transition-state theory on optB88-vdW//r2SCAN+rVV10 run on amorphous HfO₂ with 6.7 OH/nm², tris(cyclopentadienyl)lanthanum adsorbed on a full inhibitor layer of butanethiol (bound by BuSH + OH* → C4H9S* + H2O; 3.3 per nm²), less one molecule per cell,, at a gas pressure of 10 Pa, in a 1.19 nm² simulation cell (remark: not checked against measurements; one patch of a glass that a learned potential made; with estimated vibrations) finished: log10 of the equilibrium fractional coverage by the intact molecule at 250 °C, ignoring reactions = 0.0
transition-state theory on r2SCAN+rVV10 run on bare Cu(111), dicarbonyl(cyclopentadienyl)cobalt adsorbed on a full inhibitor layer of acetic acid (bound by AcOH → C2H3O2* + ½ H2; 6.7 per nm²), less one molecule per cell,, 1.48 nm² cell, gas at 10 Pa (remark: not checked against measurements; with estimated vibrations) finished: log10 of the equilibrium fractional coverage by the intact molecule at 250 °C, ignoring reactions = -7.4